At the r²SCAN ΔSCF on r²SCAN+rVV10 geometries level, a surface O atom (bonded to H and Al, and to B of the adsorbate; accepting an H bond from O; 0.1 Å below the adsorbate-free surface's top heavy atom; one of 2 alike) beside reacted BCl3 (split into BCl2 (on O) and Cl (on Al)) on hydroxylated α-Al2O3(0001), with 5.1 terminal OH and 5.1 bridging OH per nm² (coverage 0.73 per nm²) (remark: its lab check passed, but had no case like this; other products may be lower) shows an O 1s binding energy (referenced to the vacuum level of the adsorbate-free surface, calibrated to one measured line) of 538.96 eV, an O 1s core-level shift with respect to the substrate line of 2.44 eV, an initial-state component of the O 1s binding energy shift with respect to the substrate line of 1.71 eV and a final-state contribution to the O 1s core-level shift relative to the substrate peak of 0.73 eV.

According to PBEsol ΔSCF on r²SCAN+rVV10 geometries, a surface O atom (bonded to H and Hf, and to Hf of the adsorbate; donating an H bond to O; 0.3 Å below the adsorbate-free surface's top heavy atom; one of 2 alike) beside reacted Hf(NEtMe)4 (turned into C12H33HfN4 (with H from the slab, on Hf and O)) on hydroxylated monoclinic HfO2(-111), with 2.3 terminal OH, 2.3 bridging OH and 2.3 H2O per nm² (coverage 0.76 per nm²) (remark: its lab check passed, but had no case like this; other products may be lower) has an O 1s binding energy (referenced to the vacuum level of the adsorbate-free surface, calibrated to one measured line) of 535.72 eV and an O 1s core-level shift with respect to the substrate line of 0.83 eV.

According to r²SCAN ΔSCF on r²SCAN+rVV10 geometries, a surface O atom (bonded to Si, and to Al of the adsorbate; 1.3 Å below the adsorbate-free surface's top heavy atom) beside reacted AlMe2Cl (split into CH3AlCl (on O) and C2H6 (with CH3 from the slab, with no bond to the surface)) on (101) surface of α-cristobalite SiO2 with OCH3 at a coverage of 4.9 nm⁻² (θ = 0.61 nm⁻²) (remark: its lab check passed, but had no case like this; other products may be lower) has an O 1s binding energy (referenced to the vacuum level of the adsorbate-free surface, calibrated to one measured line) of 535.72 eV, an O 1s core-level shift with respect to the substrate line of -1.14 eV, an initial-state component of the O 1s binding energy shift with respect to the substrate line of -1.03 eV and a final-state contribution to the O 1s core-level shift relative to the substrate peak of -0.11 eV.